First-principles data

According to r²SCAN ΔSCF, an In atom (neighbours O at 2.10, 2.12, 2.13 and 2.23 Å; H at 1.84 Å; nearest metal In at 3.14 Å; 1.84 Å from the defect) at interstitial H (charge -1; as H on metal; nearest metals In at 1.8 Å, In at 2.0 Å, In at 3.1 Å, In at 3.2 Å and In at 3.2 Å) in glassy In2O3 (remark: not checked against measurements; a learned potential made the glass; usually not the lowest form at this charge; without the cell's charged background, about 0.2 eV higher per unit of positive charge) has a core-level In 3d binding-energy shift (relative to its element's mean in the defect-free film) of -0.28 eV. According to r²SCAN ΔSCF, an In atom (with a share of the trapped electrons; neighbours O at 2.25, 2.26, 2.29 and 2.61 Å; nearest metal Ga at 2.73 Å; 2.8 Å from the defect) at interstitial H (charge -1; as a hydroxyl; nearest metals Ga at 2.5 Å, Ga at 2.5 Å, Ga at 2.8 Å, In at 2.8 Å and In at 3.0 Å) in In-Ga-Zn oxide (amorphous, 1:2:1 metal atomic ratio) (remark: not checked against measurements; a learned potential made the glass; it may ionize in a larger cell; metals trap two of the electrons, and in HSE06 such forms are almost never as stable as charge +1; includes a lasting rearrangement of the glass; without the cell's charged background, about 0.2 eV higher per unit of positive charge) has a core-level In 3d binding-energy shift (relative to its element's mean in the defect-free film) of -0.36 eV. According to HSE06 ΔSCF on r²SCAN geometries, an In atom (with a share of the trapped electrons; neighbours O at 2.07, 2.25, 2.27 and 2.30 Å; nearest metal In at 2.75 Å; 1.87 Å from the defect) at an O vacancy with one H 2.5 Å away (charge -1; as H on metal; the missing O was bonded to 3 In; the metals nearest to the vacant site are In at 1.6 Å, In at 1.9 Å, In at 2.2 Å, Ga at 3.2 Å and In at 3.5 Å) in amorphous In-Ga oxide (In:Ga = 1:1) (remark: not checked against measurements; a learned potential made the glass; metals trap two of the electrons, and in HSE06 such forms are almost never as stable as charge +1; without the cell's charged background, about 0.2 eV higher per unit of positive charge) has a core-level In 3d binding-energy shift (relative to its element's mean in the defect-free film) of -0.11 eV. At the HSE06 ΔSCF on r²SCAN geometries level, an In atom (neighbours O at 2.11, 2.15 and 2.26 Å; H at 1.84 and 1.87 Å; nearest metal In at 3.18 Å; 1.74 Å from the defect) at an O vacancy holding two H (charge 0; as two H on metals; the missing O was bonded to 3 In and 1 Zn; nearest metals In at 1.7 Å, Zn at 2.3 Å, In at 2.4 Å, In at 2.7 Å and In at 3.6 Å) in amorphous In-Zn oxide (In:Zn = 1:3) (remark: not checked against measurements; a learned potential made the glass) shows a core-level In 3d binding-energy shift (relative to its element's mean in the defect-free film) of 0.01 eV. At the r²SCAN ΔSCF level, an In atom (with a share of the trapped electrons; neighbours O at 2.17, 2.20 and 2.29 Å; nearest metal In at 2.92 Å; 4.08 Å from the defect) at an O vacancy holding one H (charge -1; as H on metal; the missing O was bonded to 2 In and 2 Ga; nearest metals Ga at 1.8 Å, In at 2.4 Å, Ga at 2.5 Å, In at 3.1 Å and In at 3.3 Å) in In-Ga-Zn oxide (amorphous, 2:3:1 metal atomic ratio) (remark: not checked against measurements; a learned potential made the glass; it may ionize in a larger cell; metals trap two of the electrons, and in HSE06 such forms are almost never as stable as charge +1; without the cell's charged background, about 0.2 eV higher per unit of positive charge) shows a core-level In 3d binding-energy shift (relative to its element's mean in the defect-free film) of -0.57 eV. According to LAK ΔSCF on r²SCAN geometries, an In atom (neighbours O at 2.09, 2.09, 2.28, 2.31 and 2.40 Å; H at 1.89 Å; nearest metal Ga at 2.99 Å; 1.89 Å from the defect) at interstitial H (charge -1; as H on metal; nearest metals In at 1.9 Å, In at 2.0 Å, In at 2.3 Å, Ga at 3.2 Å and In at 3.3 Å) in non-crystalline In-Ga oxide of metal composition In:Ga = 2:1 (remark: not checked against measurements; a learned potential made the glass; usually not the lowest form at this charge; without the cell's charged background, about 0.2 eV higher per unit of positive charge) has a core-level In 3d binding-energy shift (relative to its element's mean in the defect-free film) of 0.01 eV. At the HSE06 ΔSCF on r²SCAN geometries level, an In atom (with a share of the trapped electrons; neighbours O at 2.06, 2.13 and 2.15 Å; nearest metal In at 2.73 Å; 2.67 Å from the defect) at interstitial H (charge -1; as a hydroxyl; nearest metals Zn at 2.6 Å, In at 2.7 Å, Ga at 2.8 Å, Zn at 2.8 Å and In at 2.8 Å) in amorphous In-Ga-Zn oxide (In:Ga:Zn = 5:1:6) (remark: not checked against measurements; a learned potential made the glass; it may ionize in a larger cell; metals trap two of the electrons, and in HSE06 such forms are almost never as stable as charge +1; without the cell's charged background, about 0.2 eV higher per unit of positive charge) shows a core-level In 3d binding-energy shift (relative to its element's mean in the defect-free film) of -0.51 eV. At the LAK ΔSCF on r²SCAN geometries level, an In atom (neighbours O at 2.17, 2.21, 2.24, 2.25 and 2.26 Å; H at 1.85 Å; nearest metal Ga at 3.20 Å; 1.85 Å from the defect) at an O vacancy with one H 3.7 Å away (charge -1; as H on metal; the missing O was bonded to 4 In; the metals nearest to the vacant site are Ga at 1.7 Å, In at 1.7 Å, In at 1.8 Å, In at 3.2 Å and Zn at 3.6 Å) in In-Ga-Zn oxide (amorphous, 4:1:1 metal atomic ratio) (remark: not checked against measurements; a learned potential made the glass; it may ionize in a larger cell; metals trap two of the electrons, and in HSE06 such forms are almost never as stable as charge +1; without the cell's charged background, about 0.2 eV higher per unit of positive charge) shows a core-level In 3d binding-energy shift (relative to its element's mean in the defect-free film) of -0.06 eV. According to LAK ΔSCF on r²SCAN geometries, the nearest metal to an H on metal at an O vacancy holding one H (charge -1; with two electrons trapped on metals) in amorphous InGaZnO4 of low density (5.53 g/cm³) (remark: not checked against measurements; a learned potential made the glass; without the cell's charged background, about 0.2 eV higher per unit of positive charge; some sites may ionize in a larger cell; some sites aren't minima in HSE06; most sites are probably less stable than at charge +1) has a core-level In 3d binding-energy shift (relative to its element's mean in the defect-free film, mean over 4 sites where that is In) of -0.02 eV, a core-level In 3d binding-energy shift (relative to its element's mean in the defect-free film, lowest of 4 sites where that is In) of -0.22 eV and a core-level In 3d binding-energy shift (relative to its element's mean in the defect-free film, highest of 4 sites where that is In) of 0.12 eV. At the r²SCAN ΔSCF level, an In atom (neighbours O at 2.04, 2.06, 2.20, 2.24 and 2.33 Å; nearest metal In at 2.95 Å) in amorphous In-Ga-Zn oxide (In:Ga:Zn = 3:2:1) (defect-free, quenched sample 8) (remark: not checked against measurements; a learned potential made the glass) shows a core-level In 3d binding-energy shift (relative to its element's mean in the defect-free film) of -0.05 eV. At the r²SCAN ΔSCF level, an In atom (neighbours O at 2.06, 2.10, 2.12, 2.14 and 2.32 Å; nearest metal In at 3.16 Å; 2.47 Å from the defect) at an O vacancy (charge +2; the missing O was bonded to 3 In; nearest metals In at 2.3 Å, In at 2.5 Å, In at 2.8 Å, In at 3.2 Å and In at 3.2 Å) in amorphous In-Zn oxide (In:Zn = 5:1) (remark: not checked against measurements; a learned potential made the glass; without the cell's charged background, about 0.2 eV higher per unit of positive charge) shows a core-level In 3d binding-energy shift (relative to its element's mean in the defect-free film) of 0.59 eV. At the r²SCAN ΔSCF level, an In atom (with a share of the trapped electrons; neighbours O at 2.14, 2.21, 2.33 and 2.36 Å; nearest metal Ga at 2.86 Å; 1.87 Å from the defect) at an O vacancy holding one H (charge -1; as H on metal; the missing O was bonded to 2 In and 1 Ga; nearest metals In at 1.9 Å, Ga at 1.9 Å, In at 2.4 Å, Zn at 2.6 Å and Zn at 3.3 Å) in amorphous In-Ga-Zn oxide (In:Ga:Zn = 2:1:3) (remark: not checked against measurements; a learned potential made the glass; it may ionize in a larger cell; metals trap two of the electrons, and in HSE06 such forms are almost never as stable as charge +1; without the cell's charged background, about 0.2 eV higher per unit of positive charge) shows a core-level In 3d binding-energy shift (relative to its element's mean in the defect-free film) of -0.36 eV. At the LAK ΔSCF on r²SCAN geometries level, the nearest metal to an H on metal at interstitial H (charge -1) in In-Ga-Zn oxide (amorphous, 1:4:1 metal atomic ratio) (remark: not checked against measurements; a learned potential made the glass; without the cell's charged background, about 0.2 eV higher per unit of positive charge; some sites include a lasting rearrangement of the glass; most sites probably have a lower form) shows a core-level In 3d binding-energy shift (relative to its element's mean in the defect-free film, mean over 6 sites where that is In) of -0.17 eV, a core-level In 3d binding-energy shift (relative to its element's mean in the defect-free film, lowest of 6 sites where that is In) of -0.52 eV, a core-level In 3d binding-energy shift (relative to its element's mean in the defect-free film, highest of 6 sites where that is In) of 0.16 eV, a core-level In 3d binding-energy shift (relative to its element's mean in the defect-free film, mean over the 3 sites where it's bonded to 4 O and 1 H) of -0.21 eV, a core-level In 3d binding-energy shift (relative to its element's mean in the defect-free film, mean over the 3 sites where it's bonded to 5 O and 1 H) of -0.13 eV and a core-level Zn 2p binding-energy shift (relative to its element's mean in the defect-free film, mean over 5 sites where that is Zn) of 0.00 eV. At the LAK ΔSCF on r²SCAN geometries level, the metal atom (of those within 4 Å) whose 1s level changes most at an O vacancy (charge +2) in non-crystalline In-Ga oxide of metal composition In:Ga = 3:1 (remark: not checked against measurements; a learned potential made the glass; without the cell's charged background, about 0.2 eV higher per unit of positive charge; some sites aren't minima in HSE06; some sites include a lasting rearrangement of the glass) shows a core-level In 3d binding-energy shift (relative to its element's mean in the defect-free film, lowest of 27 sites where that is In) of -0.22 eV, a core-level In 3d binding-energy shift (relative to its element's mean in the defect-free film, highest of 27 sites where that is In) of 0.80 eV, a core-level In 3d binding-energy shift (relative to its element's mean in the defect-free film, mean over the 6 sites where it's bonded to 4 O) of 0.53 eV, a core-level In 3d binding-energy shift (relative to its element's mean in the defect-free film, mean over the 16 sites where it's bonded to 5 O) of 0.35 eV and a core-level In 3d binding-energy shift (relative to its element's mean in the defect-free film, mean over the 5 sites where it's bonded to 6 O) of 0.33 eV. At the r²SCAN ΔSCF level, an In atom (with a share of the trapped electrons; neighbours O at 2.12, 2.19 and 2.29 Å; nearest metal Zn at 2.90 Å; 3.8 Å from the defect) at interstitial H (charge -1; as a hydroxyl; nearest metals Zn at 2.3 Å, Zn at 2.5 Å, In at 2.8 Å, Zn at 3.3 Å and In at 3.3 Å) in non-crystalline In-Zn oxide of metal composition In:Zn = 1:1 (remark: not checked against measurements; a learned potential made the glass; it may ionize in a larger cell; metals trap two of the electrons, and in HSE06 such forms are almost never as stable as charge +1; without the cell's charged background, about 0.2 eV higher per unit of positive charge) shows a core-level In 3d binding-energy shift (relative to its element's mean in the defect-free film) of -0.98 eV. At the HSE06 ΔSCF on r²SCAN geometries level, the In–P complex (In_Cd–P_Te) in cubic cadmium telluride (charge 0, atom: In with 1 P at 2.51 Å and 3 Te at 2.87 Å, part of the defect) (remark: such values missed their lab check, which had only other elements) shows a core-level In 3d binding-energy shift (relative to In on Cd's site at charge +1) of -0.55 eV. According to LAK ΔSCF on r²SCAN geometries, an In atom (with a share of the trapped electrons; neighbours O at 2.17, 2.20, 2.22, 2.24 and 2.32 Å; nearest metal In at 2.78 Å; 3.2 Å from the defect) at interstitial H (charge -1; as a hydroxyl; nearest metals In at 2.4 Å, Ga at 2.5 Å, In at 2.8 Å, In at 2.8 Å and In at 3.2 Å) in In-Ga-Zn oxide (amorphous, 2:1:1 metal atomic ratio) (remark: not checked against measurements; a learned potential made the glass; it may ionize in a larger cell; metals trap two of the electrons, and in HSE06 such forms are almost never as stable as charge +1; includes a lasting rearrangement of the glass; without the cell's charged background, about 0.2 eV higher per unit of positive charge) has a core-level In 3d binding-energy shift (relative to its element's mean in the defect-free film) of -0.81 eV. At the LAK ΔSCF on r²SCAN geometries level, the nearest metal to an H on metal at interstitial H (charge -1) in In-Ga-Zn oxide (amorphous, 3:1:1 metal atomic ratio) (remark: not checked against measurements; a learned potential made the glass; without the cell's charged background, about 0.2 eV higher per unit of positive charge; some sites aren't minima in HSE06; some sites include a lasting rearrangement of the glass; most sites probably have a lower form) shows a core-level In 3d binding-energy shift (relative to its element's mean in the defect-free film, mean over 18 sites where that is In) of -0.17 eV, a core-level In 3d binding-energy shift (relative to its element's mean in the defect-free film, lowest of 18 sites where that is In) of -0.50 eV, a core-level In 3d binding-energy shift (relative to its element's mean in the defect-free film, highest of 18 sites where that is In) of 0.13 eV, a core-level In 3d binding-energy shift (relative to its element's mean in the defect-free film, mean over the 4 sites where it's bonded to 4 O and 1 H) of -0.10 eV and a core-level In 3d binding-energy shift (relative to its element's mean in the defect-free film, mean over the 14 sites where it's bonded to 5 O and 1 H) of -0.19 eV. According to PBEsol ΔSCF on r²SCAN geometries, Pt on the Ga site (Pt_Ga) in CuAu-type InGaAs2 (In and Ga in alternate (001) planes (the real alloy is mostly random), charge -1, atom: In with 4 As at 2.63 to 2.65 Å, 4.1 Å from the defect) (remark: such values missed their lab check, which had only other elements; one k-point can split like atoms by about 0.3 eV) has a core-level In 3d binding-energy shift (relative to the perfect crystal) of -0.29 eV. At the HSE06 ΔSCF on r²SCAN geometries level, an In atom (with a share of the trapped electrons; neighbours O at 2.08, 2.25 and 2.37 Å; nearest metal Zn at 2.81 Å; 2.73 Å from the defect) at interstitial H (charge -1; as a hydroxyl; nearest metals In at 2.3 Å, Zn at 2.5 Å, In at 2.5 Å, In at 2.7 Å and Zn at 3.0 Å) in amorphous In-Ga-Zn oxide (In:Ga:Zn = 5:1:3) (remark: not checked against measurements; a learned potential made the glass; metals trap two of the electrons, and in HSE06 such forms are almost never as stable as charge +1; includes a lasting rearrangement of the glass; without the cell's charged background, about 0.2 eV higher per unit of positive charge) shows a core-level In 3d binding-energy shift (relative to its element's mean in the defect-free film) of -0.08 eV. At the HSE06 ΔSCF on r²SCAN geometries level, an In atom (with a share of the trapped electrons; neighbours O at 2.06, 2.24 and 2.30 Å; nearest metal In at 2.91 Å; 1.34 Å from the defect) at an O vacancy (charge 0; the missing O was bonded to 2 In and 1 Ga; nearest metals In at 1.3 Å, In at 1.8 Å, Ga at 2.9 Å, Zn at 3.3 Å and Zn at 3.5 Å) in In-Ga-Zn oxide (amorphous, 1:3:2 metal atomic ratio) (remark: not checked against measurements; a learned potential made the glass) shows a core-level In 3d binding-energy shift (relative to its element's mean in the defect-free film) of -0.26 eV. According to HSE06 ΔSCF on r²SCAN geometries, an In atom (neighbours O at 2.08, 2.10, 2.14, 2.14 and 2.45 Å; nearest metal Ga at 2.99 Å; 2.11 Å from the defect) at an O vacancy (charge +2; the missing O was bonded to 2 In and 1 Ga; nearest metals In at 2.1 Å, Ga at 2.2 Å, In at 2.5 Å, In at 2.9 Å and In at 3.1 Å) in non-crystalline In-Ga oxide of metal composition In:Ga = 1:2 (remark: not checked against measurements; a learned potential made the glass; includes a lasting rearrangement of the glass; without the cell's charged background, about 0.2 eV higher per unit of positive charge) has a core-level In 3d binding-energy shift (relative to its element's mean in the defect-free film) of 0.63 eV. At the r²SCAN ΔSCF level, a metal with a share of the trapped electrons at an O vacancy (charge 0) in In-Ga-Zn oxide (amorphous, 4:2:3 metal atomic ratio) (remark: not checked against measurements; a learned potential made the glass; some sites may ionize in a larger cell; some sites include a lasting rearrangement of the glass) shows a core-level In 3d binding-energy shift (relative to its element's mean in the defect-free film, mean over 24 sites where that is In) of -0.32 eV, a core-level In 3d binding-energy shift (relative to its element's mean in the defect-free film, lowest of 24 sites where that is In) of -0.87 eV, a core-level In 3d binding-energy shift (relative to its element's mean in the defect-free film, highest of 24 sites where that is In) of 0.09 eV, a scatter (1σ) of the core-level In 3d binding-energy shift (over 24 sites where that is In) of 0.24 eV, a core-level In 3d binding-energy shift (relative to its element's mean in the defect-free film, mean over the 4 sites where it's bonded to 3 O) of -0.20 eV and a core-level In 3d binding-energy shift (relative to its element's mean in the defect-free film, mean over the 13 sites where it's bonded to 4 O) of -0.32 eV. At the HSE06 ΔSCF on r²SCAN geometries level, an In atom (with a share of the trapped electrons; neighbours O at 2.14, 2.21, 2.22 and 2.32 Å; nearest metal In at 2.97 Å; 3.24 Å from the defect) at interstitial H (charge -1; as a hydroxyl; nearest metals Zn at 2.5 Å, Zn at 2.6 Å, In at 2.7 Å, In at 2.8 Å and In at 2.9 Å) in non-crystalline In-Zn oxide of metal composition In:Zn = 2:1 (remark: not checked against measurements; a learned potential made the glass; metals trap two of the electrons, and in HSE06 such forms are almost never as stable as charge +1; includes a lasting rearrangement of the glass; without the cell's charged background, about 0.2 eV higher per unit of positive charge) shows a core-level In 3d binding-energy shift (relative to its element's mean in the defect-free film) of -0.06 eV.